Simulation summary

| formula | symmetry | system | theory | result |
|---|---|---|---|---|
| niobium chromium carbide (Nb2Cr2C3) | C2/m, No. 12 | (31-1) facet, terminated by Cr over Nb2C3 | r2SCAN | local magnetic moment of the topmost Cr atoms 2.07 μ_B |
| Mn3SiO4F2 | Pnma | (010) surface, ending in Mn over F | r2SCAN+U | local magnetic moment of the topmost Mn atoms 3.95 μ_B |
| Ti-Fe-Ir-In compound TiFeIrIn | F-43m, No. 216 | (110) facet, terminated by TiFeIrIn over TiFeIrIn | r2SCAN | local magnetic moment of the topmost Fe atoms 2.93 μ_B |
| thiospinel FeSc2S4 | - | (111) facet, terminated by half a layer of Sc over Fe | r2SCAN | local magnetic moment of the topmost Fe atoms 3.41 μ_B |